Compound, Space group, Theory, λ at the reflectance dip [nm], dip reflectance [%]
Sc2PTe, R3m, r²SCAN, 610, 35
SrNi4In, #216, r²SCAN, 390, 35